Ru (ruthenium) (P63/mmc), (0001) cleavage through a layer of substitutional Mo on Ru sites, Mo coverage 3.95 atoms nm⁻² or 1 per 4 primitive 1×1 cells, no net cell charge, cleavage through a 2.13 Å interlayer gap by PBEsol on rescaled r²SCAN geometries (remark: not checked against measurements) → relaxed work of separation W_sep (both surfaces combined) 6.14 J m⁻²
Mo (Im-3m), cleavage through a sheet of Si on Mo sites in the (100) plane, 2.52 Si per nm² or 1 per 4 primitive cells of the plane, neutral cell, cut between atomic planes 1.58 Å apart by r²SCAN (remark: not checked against measurements; r2SCAN probably overstates the clean faces' magnetism) → relaxed work of separation W_sep (both surfaces combined) 6.27 J m⁻²